Computed values

## bcc Mo bicrystal with P at its Σ3 (110) twist boundary, one solute per 0.84 nm² of boundary area
GGA-PBEsol results
remark: the same calculation in r2SCAN missed its lab check
impurity segregation energy from substitutional solution in bulk molybdenum, energetically most favourable site (negative if bound): -0.38 eV